Calculated properties

the gas-phase silylation MoCp2Cl2 + SiH4 → Mo(SiH3)CpCl2 + CpH; ωB97M-V//ωB97X-D3(BJ); Eckart tunneling enhancement factor at 100 °C for the highest TS of the reaction on the triplet surface 1.5; Eckart tunneling enhancement factor at 200 °C for the highest TS of the reaction on the triplet surface 1.3; Eckart tunneling enhancement factor at 300 °C for the highest TS of the reaction on the triplet surface 1.2; Eckart tunneling enhancement factor at 400 °C for the highest TS of the reaction on the triplet surface 1.1
gas-phase dissociation SnMe3(NiPr2)⁺ → SnMe3 + NiPr2⁺ (rearranged); ωB97M-V//ωB97X-D3(BJ) (remark: not checked against measurements); dissociation energy (T = 0 K) 0.51 eV
Ir(C2H4)2(acac) adsorbed on Ir(111) precovered with 15.5 Zn per nm², 1.61 nm² cell, acac: acetylacetonate; optB88-vdW//rev-vdW-DF2 (remark: the same calculation in rev-vdW-DF2 missed its lab check on clean surfaces); ΔE$_{ads}$ (negative for stable adsorption) -1.06 eV
SiO$_2$ on (001) silicon, Si dangling bond (backed by two Si and one O) (charge +1; 1.7 Å into the Si from the interface; nearest its centre are Si at 0.0 Å, O at 1.6 Å and Si at 2.3 Å) in a stack; PBEsol on HSE06 geometries (remark: atoms' shifts narrowly missed their lab check; one small model of the interface); defect-induced initial-state Si 2p CLS of a single atom at 0.0 Å from the centre of the defect 1.43 eV; defect-induced initial-state O 1s CLS of a single atom at 1.6 Å from the centre of the defect 1.02 eV; mean initial-state Si 2p core-electron binding energy shift (ΔCEBE) induced by the defect on 2 atoms lying 2.3 Å from its centre 0.75 eV; defect-induced initial-state Si 2p CLS of a single atom at 3.0 Å from the centre of the defect 0.53 eV; mean initial-state Si 2p core-electron binding energy shift (ΔCEBE) induced by the defect on 2 atoms lying 3.3 Å from its centre 0.54 eV; defect-induced initial-state Si 2p CLS of a single atom at 3.7 Å from the centre of the defect 0.39 eV
O vacancy near the interface of SiO$_2$ on Si-strained Si$_{0.75}$Ge$_{0.25}$(001), 2.0 Å into the amorphous SiO2 from interface 1, total charge +1, reaction: among the atoms of Si-H-Si, a step that breaks Si-H and forms Si-Si and O-H; r2SCAN (remark: one path at one site in one model; a more direct path may be much lower; the products have a lower arrangement; only H's modes are counted; not checked against measurements); ZPE(TS) − ZPE(initial state), H isotope -0.075 eV; zero-point correction to the forward migration or reaction barrier for ²H -0.053 eV; change in reverse barrier height due to zero-point energy, H case -0.170 eV; zero-point contribution to the barrier of the back reaction with deuterium -0.120 eV; ZPE correction to ΔE$_{rxn}$ with ordinary hydrogen (protium) 0.095 eV; ΔZPE of reaction for D 0.067 eV
gas-phase ligand-exchange reaction MoO$_2$Cl$_2$ + SiF$_4$ → MoO$_2$ClF + SiClF$_3$; CCSD(T)//ωB97X-D3(BJ) (remark: not checked against measurements; its basis overbinds saddles with such heavy atoms, so the barrier is probably too low); enthalpy barrier at 298 K with respect to the free reactants on the singlet potential energy surface 109.1 kJ/mol
5-atom tin cluster on oxygen-covered Mo(110) (1/2 monolayer, three-fold hollows, 2×1), lowest form found, unreacted with the surface; RPBE (remark: the same calculation in r2SCAN+rVV10 missed its lab check; a larger cell may hold a lower, longer shape); island binding energy per atom with respect to well-separated adatoms (> 0 if bound) -0.09 eV; single-atom removal energy, referenced to an isolated adatom on the surface 0.13 eV; E$_b$/n relative to isolated gas-phase atoms (positive = bound) 2.72 eV; dissociation energy into adsorbed 3-atom and 2-atom clusters -0.25 eV
monoclinic HfO$_2$ (#14), defect pair of Nb incorporated on the Hf sublattice and Sn incorporated on the Hf sublattice (NbHf–SnHf), charge -2, spin 1/2, about C1 symmetry, nucleus: O with 1 Nb at 2.04 Å and 2 Hf at 2.07 to 2.13 Å, 2.04 Å from the atom with the most spin; r²SCAN on HSE06 geometries (remark: in a test radical the isotropic part was over 25% off the all-electron value); isotropic ¹⁷O HFCC -0.70 MHz; axial component of the ¹⁷O hyperfine tensor, (A∥ − A$_{iso}$)/2 -3.76 MHz